SrNi2As2 (I4/mmm, #139), (101) slab, slab thickness = 11.6 Å by GGA-PBE => average nearest-neighbor distance 2.490 Å, distance between the top and bottom atomic planes of the slab 10.73 Å, shortest interatomic distance 2.292 Å
BiCuSeO (P4/nmm, #129), (100) slab, slab thickness = 5.8 Å by PBE+D4 => work function 3.85 eV
CsTlClI (P4mm, #99), (110) slab, slab thickness = 6.8 Å by WC (remark: doubtful: it includes the strain energy of another functional's geometry) => E_surf 0.09 J m-2
NbV3O8 (C222, #21) by GGA-PBEsol => heat of formation -2.50 eV/atom
AlGa3P4 (P-43m, #215) by HSE06@PBE => computed energy gap 2.29 eV
WGeSi (Cm, #8), point defect Bi_Ge (next to 1 Ge, 4 Si and 5 W), Bi doping level: 16.7% by GGA-PBE => DOS near EF (about ±0.4 eV) 0.272 states/eV per atom
Ge4BiSb3Te10 (Pm, #6) by PBE0 (remark: doubtful: it includes the strain energy of another functional's geometry) => alloy formation enthalpy from the Cm parent compounds Ge2Sb2Te5 and Ge2Bi2Te5 -0.372 meV atom⁻¹
berndtite (SnS2) (P-3m1, #164) by GGA-PBEsol => computed energy gap 1.11 eV [experiment: band gap = 2.21 eV (CdI2 type, indirect, optical absorption)]
RhCo (P-6m2, #187) by GGA-PBE => DOS near EF (about ±0.2 eV) 1.102 states/eV per atom, average Fermi velocity 3.599 10⁵ m/s, spin polarisation near the Fermi level -13.01 %, largest local magnetic moment (spin contribution) 1.890 μ_B
TaMoS2Se2 (Cm, #8) by MS2 => DOS near EF (about ±0.2 eV) 0.468 states/eV per atom
δ-TiH2 (Fm-3m), (110) surface, 6.2 Å film by BLYP => work function 2.98 eV
In2CN (R-3m, #166) by GGA-PBE => DOS near EF (about ±0.2 eV) 0.444 states/eV per atom, average Fermi velocity 4.888 10⁵ m/s